the aqueous oxidation of the Si-Si bond of Si(BH3⁻)(SiH3)(OH)-SiH3 (a cluster model of silicon with boron) by peracetic acid, 3 further explicit waters, etchant at 1 mol/L, one-step oxidation; LC-ωPBE-D3(BJ)/SMD//B3LYP-D4 (remark: this method missed its lab check); ΔG‡ relative to separated reactants for 2 Si-O bonds forming, Si-Si bond breaking, O-O bond breaking and 2 H transfers, 25 °C: 110.7 kJ/mol
monoclinic hafnium oxide, substitutional Tc impurity at the Hf site, charge +1, spin 1, about C1 symmetry, nucleus: O with 1 Tc at 1.99 Å and 2 Hf at 2.09 Å, 1.99 Å from the atom with the most spin; PBEsol on HSE06 geometries; isotropic ¹⁷O HFCC: -2.14 MHz; anisotropic part b of the ¹⁷O hyperfine interaction (A∥ = a$_{iso}$ + 2b): -2.93 MHz; ¹⁷O quadrupolar coupling constant C$_{Q}$: -3.72 MHz; Voronoi spin population of the atom: 0.046 electrons
a-InGaZnO (In:Ga:Zn = 3:2:1), O atom (bonded to 2 In, 1 Ga and 1 Zn; 3.32 Å from the defect) at an O vacancy (charge +2; the missing O was bonded to 1 In, 2 Ga and 1 Zn; nearest metals In at 2.3 Å, Ga at 2.3 Å, Ga at 2.4 Å, Zn at 2.9 Å and Ga at 3.0 Å); LAK on r2SCAN geometries (remark: such values missed their lab check; a learned potential made the glass); nuclear quadrupole coupling constant C_Q of ¹⁷O: -2.52 MHz
the aqueous equilibrium [Y(H2O)8]³⁺ + C2H6O7P2²⁻ ⇌ [Y(C2H6O7P2)(H2O)6]⁺ + 2 H2O, ligand, in any protonation state: 1-hydroxyethane-1,1-diphosphonate; PBE0-D3(BJ)/SMD//B3LYP-D4 with 12 explicit outer waters (remark: the same calculation in ωB97M-V/SMD missed its lab check; the method's mean absolute error on like measurements is 3.3 log units); common logarithm of the equilibrium binding constant at 25 °C: 11.5
w-AlN(0001) capacitor (Pt(111) electrodes, shorted, V = 0), 8 cation planes thick, fcc Pt strained to fit the film, abrupt single-domain model, with 1/3 N added for each outermost cation at its top interface, polarized away from the top interface, planes counted from the interface that the polarization points away from; r2SCAN+rVV10 (remark: not checked against measurements; an electrode reconstructed); average cation Bader charge in cation layer 1: 2.40 e; average cation Bader charge in cation layer 2: 2.40 e; average cation Bader charge in cation layer 3: 2.40 e; average cation Bader charge in cation layer 4: 2.40 e; average cation Bader charge in cation layer 5: 2.40 e; average cation Bader charge in cation layer 6: 2.40 e
short-circuited IrO$_{2}$(100)/Pca2_1-Hf$_{0.5}$Zr$_{0.5}$O$_{2}$(001)/IrO$_{2}$(100) heterostructure with each electrode terminated by its O plane, 8 cation planes thick, ordered alloy, rutile IrO2 strained to fit the film, abrupt single-domain model, polarization counted from cubic fluorite, with 1/2 O removed and 1/2 F added for each outermost cation at its top interface; RPBE on r2SCAN+rVV10 geometries (remark: not checked against measurements; an electrode reconstructed; such voltages were far off in lab checks, mostly with the wrong sign); built-in voltage V$_{bi}$ (top minus bottom electron barrier, D = 0): -0.39 V
amorphous InZnO_x (In/Zn = 5/1), O atom (bonded to 4 In; 3.26 Å from the defect) at an O vacancy (charge 0; the missing O was bonded to 3 In; nearest metals In at 2.3 Å, In at 2.3 Å, In at 2.4 Å, In at 2.8 Å and In at 3.2 Å); r2SCAN meta-GGA (remark: not checked against measurements; a learned potential made the glass; with the core hole its sign may differ); O 1s binding energy shift without final-state effects, relative to the O average in the defect-free film: 0.51 eV; initial-state O 1s core-level shift (CLS) from the same atom's binding energy in the pristine structure: 0.05 eV
luzonite-type Ga$_{3}$AlAs$_{4}$, Ti$_\text{i}$ center, chemically ordered alloy; HSE06 hybrid DFT (remark: a lower state may be missing; this method missed its lab check on levels); FWHM at room temperature of the luminescence from electron capture by a centre of charge +2: 0.20 eV
Ni-doped Σ5 (001) twist grain boundary in bcc Mo, solute at the Mo site with the most free volume, 1 atom per 0.99 nm²; r2SCAN meta-GGA (remark: this method missed its lab check); E$_{seg}$ vs. substitutional solute in bulk Mo (E$_{seg}$ < 0: segregation favored): -0.60 eV
bond scission of adsorbed SiCl$_{3}$CH$_{3}$ that gives CH$_{3}$* and SiCl$_{3}$* on the Si-terminated (110) surface of Mo$_{5}$Si$_{3}$; r2SCAN+rVV10//rev-vdW-DF2 (remark: the same calculation in rev-vdW-DF2 missed its lab check; a lower path, on which other bonds change too, may exist; only an estimate, as no saddle converged); transition-state energy relative to the adsorbed reactant: 1.48 eV; apparent activation energy relative to the gas-phase reactant: 1.03 eV
cubic diamond (carbon), (S$_\text{C}$ + S$_\text{C}$) complex, defect charge -1, Cs point symmetry; RPBE at r2SCAN's lattice; mean separation of the defect's sulfur atom from 2 neighbouring carbon atoms: 1.657 angstrom
amorphous InGaO_x (In/Ga = 1/1), Ga atom (bonded to 4 O; 3.60 Å from the defect) at an O vacancy with one H 2.1 Å away (charge -1; as H on metal; the missing O was bonded to 3 Ga; the metals nearest to the vacant site are Ga at 1.7 Å, In at 1.7 Å, Ga at 2.7 Å, Ga at 3.3 Å and Ga at 3.4 Å); r2SCAN meta-GGA (remark: such values missed their lab check; a learned potential made the glass; metals trap two of the electrons, and in HSE06 such forms are almost never as stable as charge +1; includes a lasting rearrangement of the glass); nuclear quadrupole coupling constant C_Q of ⁷¹Ga: 14.2 MHz; EFG tensor asymmetry: 0.70
HfSiO4 [I41/amd], La on Hf's site next to Y on Hf's site, charge 0, spin 1, about C1 symmetry, nucleus: O with 1 Si at 1.60 Å, 1 Y at 2.29 Å and 1 La at 2.38 Å, 5.39 Å from the atom with the most spin; HSE06 hybrid DFT (remark: the defect's images may have set the spin's place); ¹⁷O principal hyperfine coupling constant (smallest in magnitude): 20.4 MHz; ¹⁷O HFC principal value A$_{ii}$ (second largest in magnitude): 21.0 MHz; largest-magnitude principal value of the ¹⁷O hyperfine tensor: -70.2 MHz; core contribution to the ¹⁷O Fermi contact term: 25.7 MHz
(101)-oriented alpha-cristobalite SiO$_{2}$ with 4.9 Q3 Si-OH surface sites per nm², band of the rock of CH3 bonded to Si (mixed with the antisymmetric Si-C stretch of CH3 bonded to Si; the 3rd highest in wavenumber of 3 such; 2 modes per cell) at the reacting site before the step O-SiMe3* + Si2Cl6 → O-Si(SiCl3)Cl2* + SiMe3Cl (earlier: SiMe3(NMe2) binds at O-H and loses NMe2 as HNMe2; SiCl3 = trichlorosilyl), 1.6 nm² per periodic cell; r2SCAN+rVV10 (remark: not checked against measurements; less sure, as it couples to atoms that were held); per-cell infrared absorption intensity for light polarized normal to the surface: 0.1 km/mol
amorphous InGaZnO4, O atom (bonded to 1 In, 1 Ga and 1 Zn; to 1 In, 2 Ga and 1 Zn without the defect; 2.70 Å from the defect) at interstitial H (charge -1; as H on metal; nearest metals Zn at 1.6 Å, In at 1.9 Å, Zn at 2.5 Å, Ga at 3.5 Å and Ga at 3.5 Å); LAK on r2SCAN geometries (remark: such values missed their lab check; a learned potential made the glass; usually not the lowest form at this charge; the sign means little, as η is near 1); nuclear quadrupole coupling constant C_Q of ¹⁷O: 3.93 MHz
clean Cu(100) surface, surface Cu atom (bonded to 8 Cu, and to Si of the adsorbate; level with the adsorbate-free surface's top heavy atom) beside reacted SiH2I2 (split into SiH2 (on Cu) and 2 × I (on Cu)), coverage 0.99 × 10¹⁴ cm⁻²; r2SCAN ΔSCF on r2SCAN+rVV10 geometries (remark: its lab check passed, but had no case like this; other products may be lower); Cu 2p3/2 core-level binding energy (CLBE, Fermi-level reference, aligned to one measured peak): 932.84 eV; Cu 2p3/2 BE shift from the substrate signal: 0.04 eV; Cu 2p3/2 core-level shift excluding final-state screening, relative to the same line of the substrate: 0.01 eV; ΔBE_final(Cu 2p3/2) vs. substrate peak: 0.03 eV
the reaction C2* → 2 C* on Ru/Si-terminated CsCl-type RuSi(110) precovered with 12.3 Si per nm², 0.97 nm² cell; harmonic transition-state theory on optB88-vdW//rev-vdW-DF2 (remark: the same calculation in rev-vdW-DF2 missed its lab check on clean surfaces' barriers; the surface itself rearranges; the saddle has no imaginary mode on a rigid slab); 200 °C forward rate constant, log10(k/s⁻¹): -0.4; 300 °C forward rate constant, log10(k/s⁻¹): 2.0; 400 °C forward rate constant, log10(k/s⁻¹): 3.6
a 6-atom W cluster on bare α-MoO3(010), lowest form found, unreacted with the surface; rev-vdW-DF2 (remark: the same calculation in r2SCAN+rVV10 missed its lab check; may include a change of the surface itself; an atom lies within the surface; rests on an intact structure that is metastable against reacting with the surface); binding energy relative to separate adsorbed clusters of 3 and 3 atoms (positive if bound): -1.86 eV
Ir(111), with a quarter layer of O in fcc hollows (2×2), band of the Ru-C stretch of CH bonded to two C and Ru (mixed with the skeletal bend at C bonded to three C and Ru; skeletal bend at CH bonded to two C and Ru; 5 modes per cell) at the reacting site after the step Ru(EtCp)2 → C14H17Ru* + H* (Ru(EtCp)2 dissociates at a C-H bond of an ethyl's CH3), 1.0 nm² cell; rev-vdW-DF2 (remark: the product may have lower forms); avg. bond length (stretching bonds): 2.186 angstrom
isolated S adatom on the clean, Ti-terminated TiN(111) surface; rev-vdW-DF2 (remark: the same calculation in r2SCAN+rVV10 missed its lab check on barriers; the program warned about an electronic state); activation energy for adatom hopping along the easiest direction: 0.166 eV
silicon nitride Si-N scission by HF$_{2}$⁻ with NH$_{4}$⁺ (aqueous, cluster model Si(NHSiH$_{3}$)(OH)$_{2}$-NHSiH$_{3}$), associative reaction path, 1 M etchant as a preformed complex, 3 added explicit waters; ωB97M-V/C-PCM//B3LYP-D4 (remark: this method missed its lab check; the change with temperature is unreliable; ωB97M-V's Si-N barriers are far below those from measured etch rates); decadic logarithm of the Eyring–Polanyi rate per bond in s⁻¹ at 80 °C with the pre-formed etchant complex at 1 mol dm⁻³: 2.6
amorphous As2Se3, one HF molecule, at one cell's bottleneck, centred 1.81 Å from the nearest atom of the undisturbed glass, closest contact H to Se 2.14 Å; r2SCAN+rVV10 (remark: not checked against measurements; a learned potential made the glass; a lower path may be missing); permeation energy barrier ΔE$_{perm}$ (top of the easiest pathway through the glass, with the free gas as zero): 0.25 eV; energy barrier for diffusion along the easiest path through the glass (highest point minus lowest-energy site): 0.76 eV; zero-point energy (ZPE) correction to the energy barrier for permeation: 0.04 eV
MgO [Fm-3m], Al on Mg's site next to a vacancy of Mg, charge +1, spin 1, about C2v symmetry, nucleus: O with 5 Mg at 2.14 to 2.23 Å, with the most spin, mean of 2 alike; HSE06 hybrid DFT; isotropic ¹⁷O HFCC: -23.3 MHz; anisotropic part b of the ¹⁷O hyperfine interaction (A∥ = a$_{iso}$ + 2b): -59.1 MHz; ¹⁷O quadrupolar coupling constant C$_{Q}$: -14.9 MHz; asymmetry parameter of the electric-field-gradient (EFG) tensor: 0.00; Voronoi spin population of the atom: 0.799 electrons; s-orbital spin population in the atom's PAW sphere: 0.012 electrons
coherent Ir(111)/Ru(0001) interface doped with Mg, one solute atom per 0.77 nm², with Ru strained 0.5% and 0.5% to fit a 1:1 surface-cell match at 0° rotation; RPBE (remark: the same calculation in r2SCAN missed its lab check; an idealized interface, with no sites tried inside the Ru; the conductor would break within itself first); Rice-Wang change in work of separation per solute atom, solute on the Ru fracture surface (negative if embrittling): 0.05 eV
bare α-Al$_{2}$O$_{3}$(1$\bar{1}$02) slab, ordered monolayer of the carboxylic acid C19H38O2 (R-COOH → RCOO* + H*, R = octadecyl, H* on a surface anion); rev-vdW-DF2 (remark: this kind of calculation missed its lab check); surface density that minimises the energy per molecule, of the two values 2.74 and 4.11: 4.11 molecules/nm²
NiAl [Pm-3m], He trapped at a vacancy of Ni, He next to 8 Al and 6 Ni; r2SCAN meta-GGA; lowest of the three local vibrational mode energies of He (host atoms fixed): 62 meV; second-lowest of the three local vibrational mode energies of He (host atoms fixed): 62 meV; highest vibrational mode energy ħω of He (host atoms fixed): 62 meV
amorphous GaZnO_x (Ga/Zn = 1/5), O atom (bonded to 1 Ga and 2 Zn; 2.79 Å from the defect) at an O vacancy (charge 0; the missing O was bonded to 2 Ga and 1 Zn; nearest metals Ga at 1.6 Å, Ga at 1.8 Å, Zn at 2.5 Å, Zn at 3.0 Å and Zn at 3.4 Å); r2SCAN meta-GGA (remark: not checked against measurements; a learned potential made the glass; with the core hole its sign may differ); O 1s binding energy shift without final-state effects, relative to the O average in the defect-free film: -0.41 eV; initial-state O 1s core-level shift (CLS) from the same atom's binding energy in the pristine structure: -0.23 eV
gaseous Ti2(C5Me5)2F6, from the crystal with space group P21/c, 6 formula units per primitive cell; rev-vdW-DF2; dipole moment: 0.03 D; mean Ti-F bond length: 1.929 angstrom; mean Ti-C bond length: 2.368 angstrom; mean bridged Ti···Ti interatomic distance: 3.329 angstrom
amorphous In-Ga oxide (In:Ga = 3:1), O atom (of those within 4 Å) whose 1s level changes most at an O vacancy (charge +2); r2SCAN with a full core hole (remark: such values missed their lab check; a learned potential made the glass; some sites aren't minima in HSE06; some sites include a lasting rearrangement of the glass); O K-edge XAS centroid shift std. dev. (1σ, 35 sites): 0.26 eV; average shift in the center of gravity of the O K-edge absorption relative to the same atom without the defect (7 sites with 2 In and 1 Ga nearest neighbors): 0.02 eV; average shift in the center of gravity of the O K-edge absorption relative to the same atom without the defect (6 sites with 2 In and 2 Ga nearest neighbors): -0.18 eV; ΔE$_{centroid}$(O K-edge), defect minus pristine at the same atom, mean of 6 sites bonded to 3 In: 0.06 eV; average shift in the center of gravity of the O K-edge absorption relative to the same atom without the defect (6 sites with 3 In and 1 Ga nearest neighbors): -0.25 eV; ΔE$_{centroid}$(O K-edge), defect minus pristine at the same atom, mean of 8 sites bonded to 4 In: -0.20 eV
unsupported 6-cation-layer slab model of the rutile (P42/mnm) TiO$_{2}$ (110) surface, 2x1 cell, bare film, Al-doped at 2 Ti sites with 1 O vacancy, cell area 38 Å², dopants in the 2nd cation layer; r2SCAN on r2SCAN+rVV10 geometries (remark: not checked against measurements); solution energy (taking up corundum and giving off rutile TiO2): 0.970 eV per Al; change in vacuum-level offset upon doping (face nearer the dopants minus far face): 0.52 eV
α-gallium nitride, (Mn$_\text{Ga}$ + Al$_\text{Ga}$) complex, charge -1, spin 5/2, about C1 symmetry, nucleus: Mn with 4 N at 2.07 to 2.08 Å, part of the defect and with the most spin; HSE06 hybrid DFT; Voronoi spin population of the atom: 4.567 electrons; s-orbital spin population in the atom's PAW sphere: 0.028 electrons; l = 1 component of the spin population in the atom's PAW sphere: 0.071 electrons; integrated d spin density inside the atomic PAW sphere: 4.303 electrons
non-crystalline GeS$_{2}$, one CH4 molecule, bottleneck of one cell, d(center–nearest atom) = 2.02 Å in the unperturbed host, guest–host d$_{min}$ = 2.69 Å for H···S; PBE0-D3(BJ) on r2SCAN+rVV10 geometries (remark: not checked against measurements; a learned potential made the glass; the top is approximate, as no saddle converged); permeation energy barrier ΔE$_{perm}$ (top of the easiest pathway through the glass, with the free gas as zero): 0.38 eV; energy barrier for diffusion along the easiest path through the glass (highest point minus lowest-energy site): 0.59 eV